Computed values

1. tetragonal La1 Pt2 Ti1 Zn1 (space group I-4m2): DFT-PBEsol density of states N(E) averaged over approximately EF ± 0.2 eV 1.067 states/eV per atom
2. monoclinic Al1 Cu2 Ir1 (space group P2/m): HSEsol density of states N(E) averaged over approximately EF ± 0.2 eV 0.270 states/eV per atom, average Fermi velocity 7.946 10⁵ m/s
3. ZnRhF6 (space group R-3): WC density of states N(E) averaged over approximately EF ± 0.2 eV 0.818 states/eV per atom, spin polarisation near the Fermi level -92.27 %, largest local spin magnetic moment μ_spin 0.591 μB
4. NbRu4Zn2Ge (space group P4/mmm): rSCAN density of states N(E) averaged over approximately EF ± 0.2 eV 0.763 states/eV per atom
5. trigonal Mo2 Se6 Ti1 (space group P3m1), -1% equibiaxial strain in (0001): MS-B86bl density of states N(E) averaged over approximately EF ± 0.2 eV 0.127 states/eV per atom
6. Cu2Zn4AlSi (space group P-6m2), on the lattice of Pt2Zn4AlSi: DFT-PBEsol density of states N(E) averaged over approximately EF ± 0.2 eV 0.307 states/eV per atom
7. tetragonal Al1 Ga1 Zr8 (space group P4/m): DFT (LDA) density of states N(E) averaged over approximately EF ± 0.2 eV 1.257 states/eV per atom
8. orthorhombic Cu1 Ir2 Zn4 (space group Cmmm): DFT-HSE06 density of states N(E) averaged over approximately EF ± 0.2 eV 0.226 states/eV per atom
9. L12 Al3Y (space group Pm-3m): DFT-r2SCAN density of states N(E) averaged over approximately EF ± 0.2 eV 0.279 states/eV per atom, average Fermi velocity 8.717 10⁵ m/s, Drude plasma energy ħω_p averaged over directions 5.959 eV, direction-averaged resistivity scaling figure of merit (ρ0λ) 14.27 10⁻¹⁶ Ω m²
10. tetragonal Cd4 Hg1 O5 (space group I4/m): OFR2 density of states N(E) averaged over approximately EF ± 0.2 eV 0.163 states/eV per atom
11. orthorhombic Al5 Nb1 (space group Amm2): SCAN density of states N(E) averaged over approximately EF ± 0.2 eV 0.368 states/eV per atom
12. monoclinic Mo5 Sc1 (space group C2/m), -0.75% equibiaxial strain in (001): r²SCAN+SOC density of states N(E) averaged over approximately EF ± 0.2 eV 0.658 states/eV per atom, strain energy 2.303 meV/atom, mean in-plane stress σ∥ (positive = tensile) -3.035 GPa
13. TiVP (space group P-62m): vdW-DF density of states N(E) averaged over approximately EF ± 0.2 eV 1.261 states/eV per atom
14. orthorhombic Au4 Hf1 Mg2 Sc1 Sr2 (space group C222), at the lattice parameters of Sr2Mg2HfScPt4: DFT-PBEsol density of states N(E) averaged over approximately EF ± 0.2 eV 0.942 states/eV per atom
15. orthorhombic C1 N1 Ru1 Ti3 (space group Imm2): SOGGA density of states N(E) averaged over approximately EF ± 0.2 eV 0.727 states/eV per atom
16. tetragonal Au3 Pt1 (space group P4/mmm): DFT (LDA) density of states N(E) averaged over approximately EF ± 0.2 eV 0.417 states/eV per atom, average Fermi velocity 7.923 10⁵ m/s
17. trigonal Al2 Ca1 Ge2 (space group P-3m1): DFT-PBEsol density of states N(E) averaged over approximately EF ± 0.2 eV 0.122 states/eV per atom
18. CaFeRuGe2 (space group I-4m2): PBEsol+SOC density of states N(E) averaged over approximately EF ± 0.2 eV 0.720 states/eV per atom, largest local spin magnetic moment μ_spin 2.085 μB, magnitude of the largest atomic orbital magnetic moment 0.069 μB
19. tetragonal Ag1 Mg4 Rh1 (space group P4/mmm), under 4.5 GPa: HISS+SOC density of states N(E) averaged over approximately EF ± 0.2 eV 0.213 states/eV per atom
20. tetragonal Nb3 Ni2 (space group I4/mmm): DFT-PBEsol density of states N(E) averaged over approximately EF ± 0.2 eV 0.916 states/eV per atom, elastic modulus C11 323.0 GPa, elastic modulus C12 126.5 GPa, elastic modulus C13 150.2 GPa, elastic modulus C33 328.1 GPa, elastic modulus C44 83.97 GPa
21. rhombohedral Te2 Zr1 (space group R-3m): rVV10 density of states N(E) averaged over approximately EF ± 0.2 eV 0.303 states/eV per atom, average Fermi velocity 4.525 10⁵ m/s
22. tetragonal Be1 Cu2 Pb1 Se4 (space group I-42m), at the lattice parameters of BeCu2GeSe4: DFT-PBEsol density of states N(E) averaged over approximately EF ± 0.2 eV 0.305 states/eV per atom
23. rhombohedral Cu1 La2 Zn1 (space group R3m): rVV10+SOC density of states N(E) averaged over approximately EF ± 0.2 eV 1.111 states/eV per atom
24. orthorhombic B2 Cr3 V1 (space group Fmm2): DFT-r2SCAN density of states N(E) averaged over approximately EF ± 0.2 eV 0.746 states/eV per atom
25. orthorhombic Mo2 Pt1 Rh1 (space group Pmmm): DFT-PBEsol density of states N(E) averaged over approximately EF ± 0.2 eV 0.729 states/eV per atom, average Fermi velocity 4.334 10⁵ m/s, isotropic shear modulus μ (Hill approximation) 165.0 GPa, aggregate Young's modulus Y (VRH) 418.3 GPa, Drude plasma energy ħω_p averaged over directions 6.182 eV, direction-averaged resistivity scaling figure of merit (ρ0λ) 8.097 10⁻¹⁶ Ω m²
26. tetragonal Au1 Ca1 Ge2 Ni1 (space group I-4m2): HISS+SOC density of states N(E) averaged over approximately EF ± 0.2 eV 0.360 states/eV per atom
27. hexagonal Sc1 Te1 (space group P6_3/mmc), under 4.5 GPa: DFT (LDA) density of states N(E) averaged over approximately EF ± 0.2 eV 0.479 states/eV per atom
28. Sc2NiBi (space group Amm2): r²SCAN+rVV10 density of states N(E) averaged over approximately EF ± 0.2 eV 0.489 states/eV per atom, average Fermi velocity 3.246 10⁵ m/s
29. HfW2C2 (space group R-3m): optB88-vdW density of states N(E) averaged over approximately EF ± 0.2 eV 0.440 states/eV per atom
30. orthorhombic Ag2 Al1 Ga1 Sr1 (space group Imm2), at the lattice parameters of SrAg2GaSn: DFT-PBEsol density of states N(E) averaged over approximately EF ± 0.2 eV 0.539 states/eV per atom, Drude plasma energy ħω_p averaged over directions 5.244 eV, direction-averaged resistivity scaling figure of merit (ρ0λ) 13.43 10⁻¹⁶ Ω m²
31. tetragonal Mo1 N1 Zr1 (space group P4/nmm), under 16 GPa: DFT-HSE06 density of states N(E) averaged over approximately EF ± 0.2 eV 0.301 states/eV per atom
32. Ti3Ge (space group Pm-3m): r²SCAN+rVV10 density of states N(E) averaged over approximately EF ± 0.2 eV 1.073 states/eV per atom, average Fermi velocity 2.595 10⁵ m/s